## PaOS in P4/nmm
r2SCAN shifted to the HSE06 gap results
refractive index at 589 nm (across c): 1.91
refractive index at 589 nm (along c): 2.40

## BiMg₂CaP in P3m1
r2SCAN+rVV10 shifted to the HSE06 gap results
refractive index at 589 nm (across c): 3.87
refractive index at 589 nm (along c): 3.71

## C₂₂H₁₈O₈ in P1̄
r2SCAN+rVV10 shifted to the HSE06 gap results
refractive index at 589 nm (at 48° from b): 1.67
refractive index at 589 nm (at 46° from a): 1.96
refractive index at 589 nm (at 36° from c): 2.01

## C₁₂H₃₄B₁₂N₄ in P1̄
r2SCAN+rVV10 shifted to the HSE06 gap results
refractive index at 589 nm (at 28° from a): 1.67
refractive index at 589 nm (at 53° from b): 1.78
refractive index at 589 nm (at 5° from c): 1.80